r²SCAN gives scandium monogermanide [Pnma] a density of 5.128 g/cm³, a mean distance to the nearest neighbour of 2.664 Å, a lattice constant a of 7.483 Å, a lattice constant b of 3.749 Å, a lattice constant c of 5.428 Å and a mean distance from the Sc site to its 7 nearest neighbours of 2.869 Å.

MACE-MPA-0 (machine-learned potential) predicts that NbRb3O4 [I4/mmm] has a formation energy of -1.7 eV/atom.

HSE06 predicts that half-Heusler PtTiGe (+2% uniaxial strain along [001]) has a calculated smallest direct gap of 2.566 eV, an energy relative to the unstrained cell of 2.858 meV/atom and a uniaxial stress, positive in tension of 2.548 GPa.

PBEsol gives MoVZr2 [Fm-3m] (remark: not the ground state) a density of states within about 0.2 eV of the Fermi level of 1.314 states/eV per atom, a mean Fermi velocity of 3.782 10⁵ m/s, a spin polarisation near the Fermi level of -14.99 % and a largest spin moment on one atom of 1.796 μB.

HSE06 gives La3Y3MgIn2Al3 [Imm2] a volume of 27 Å³/atom.

r²SCAN gives RhMo2NbTa2 [I4/mmm] a volume of 16 Å³/atom.

LDA gives 2H-tungsten telluride (+0.8% uniaxial strain along [0001]) a volume of 24 Å³/atom.

PET-OMAD-S (machine-learned potential) predicts that AlAg4 [I4/m] has a volume of 16 Å³/atom.

PBEsol predicts that Ta2K3PO9 [P-3m1] has an elastic constant C33 of 393.4 GPa, an elastic constant C44 of 149.1 GPa, a Poisson's ratio (Hill average) of 0.223, a longitudinal speed of sound in a polycrystal of 7.863 km/s, a transverse speed of sound in a polycrystal of 4.694 km/s and an elastic Debye temperature of 692.6 K.

PBEsol predicts that Al2AgAu2Sr [C2/m] has a density of states within about 0.4 eV of the Fermi level of 0.356 states/eV per atom.

TASK predicts that Ta2AlLaO8 [P2/m] has a hole mass (harmonic mean over directions) of 2.381 m_e.

HSE06 predicts that CdZn3Se4 [R3m] (+1.2% biaxial strain in the (11-20) plane) has a lattice constant a of 4.128 Å, a lattice constant c of 40.95 Å, a density of 5.203 g/cm³, a mean distance to the nearest neighbour of 2.502 Å, a shortest distance from Cd to its first shell of neighbours of 2.612 Å and a longest distance from Cd to its first shell of neighbours of 2.667 Å.

mBEEF gives Ca2SrAs2 [P-3m1] (-1.2% biaxial strain in the (0001) plane) a volume of 31 Å³/atom.

HSE06+D3(BJ) gives Ge3S4Se2 [P3m1] (remark: without LO-TO splitting) a highest zone-center phonon of 417 cm-1.

MVS gives scandium oxysulphide [P-3m1] an electron effective mass of 0.82 m_e.

r²SCAN predicts that Ti2GeN [R-3m] (remark: without LO-TO splitting) has a highest zone-center phonon of 598 cm-1.

r2SCAN0 predicts that PtKO6I [P312] (-0.75% biaxial strain in the (11-20) plane) has a calculated smallest direct gap of 4.946 eV.

AFQMC predicts that BaHSCl [P63mc] has a cohesive energy of 3.905 eV/atom.

HSE06 gives Sr3Zn3BiAs2H3 [R3] (at 5 GPa) a calculated smallest direct gap of 2.034 eV.

PET-MAD-S 1.6 (machine-learned potential) gives Zn2AgZr3 [P4/mmm] (+0.8% biaxial strain in the (001) plane) a volume of 19 Å³/atom.

PBEsol predicts that SnPt7 [Fm-3m] has a density of states within about 0.2 eV of the Fermi level of 1.096 states/eV per atom, a shear modulus (Hill average) of 59.27 GPa, a Young's modulus (Hill average) of 165.1 GPa, an elastic constant C11 of 321.6 GPa, an elastic constant C12 of 224.5 GPa and an elastic constant C44 of 67.74 GPa.

PBEsol gives CuAuCaGe2 [I-4m2] a bulk modulus of 86 GPa.

PBEsol predicts that AuSr2 [Cmce] (remark: without LO-TO splitting) has a highest zone-center phonon of 111 cm-1.

HSE06 predicts that In2Al3P4As [R3m] has a calculated band gap of 1.3 eV.